Simulation summary

compound	symmetry	case	method	energy difference ΔE with respect to the Cm arrangement having 46% dissimilar-atom pairs [meV per atom]
monoclinic Al8P3As5	Cm	Cm order with 54% unlike pairs	PET-MAD-S 1.6 (machine-learned potential)	-1.500